DFT results

crystal & symmetry & theory & atomic volume [A^3/atom] \\
\hline
rhombohedral In$_{5}$NP$_{2}$As$_{2}$ & R3m & GFN1-xTB (tight binding) & 25.0 \\